Compound & Space group & Functional & Valence band edge splitting ΔE$_{v}$ between spin channels [eV] & Energy of the other spin channel's band edge above the conduction band minimum [eV] \\
\hline
Bi2 Cr1 Na3 Se6 & C2/m & r2SCAN+rVV10 & 0.02 & 0.68 \\
C$_{12}$H$_{8}$Br$_{2}$N$_{4}$Ni & Fdd2 & r2SCAN+rVV10 & 0.50 & 0.07 \\
Ba2 Mo1 O6 Y1 & P2$_{1}$/c & r2SCAN+U & 1.68 & 0.53 \\
Fr3MoF8 & I-42m & r2SCAN+U & 1.59 & 0.41 \\
C$_{12}$H$_{16}$Br$_{2}$N$_{4}$NiO$_{4}$ & P2$_{1}$/c & r2SCAN+rVV10 & 0.42 & 0.01 \\
Ag2 F6 Mn1 & P4$_{2}$/mnm & r2SCAN+U & 0.05 & 1.28 \\
MgPu2Br6 & C2/m & r2SCAN+rVV10 & 3.39 & 1.04 \\
Ag5 F12 Mn2 & C2/m & r2SCAN+U & 0.28 & 1.62 \\
Li3VF6 & Pna21 & r2SCAN+U & 3.38 & 1.24 \\
Eu1 K2 Se5 Si1 & P2$_{1}$/c & r2SCAN+rVV10 & 1.97 & 0.03 \\
I6 K3 Pu1 & P2$_{1}$/c & r2SCAN+U & 0.38 & 1.74 \\
fluorite neptunium dioxide & - & r2SCAN+U & 1.59 & 0.88 \\
barysilite Pb$_{8}$MnSi$_{6}$O$_{21}$ & - & r2SCAN+U & 0.63 & 0.01 \\
Cr1 O6 Ti1 Zr1 & P4$_{2}$nm & r2SCAN+U & 0.16 & 1.71 \\
Br12 Ni1 Sc7 & R$\bar{3}$ & r2SCAN+rVV10 & 0.46 & 0.01 \\
Rb3CeY2S6 & C2/m & r2SCAN+rVV10 & 1.97 & 0.06 \\